Computed values

Q: What does DFT-r2SCAN give for CaCoSi₂ (space group P2₁/m, No. 11)?
A: The occupation n_3d per Co atom is 8.1, the mean energy of the filled cobalt 3d states measured from the Fermi level is -2.08 eV, the occupation n_3p per Si atom is 3.2 and the mean energy of the filled silicon 3p states measured from the Fermi level is -3.51 eV.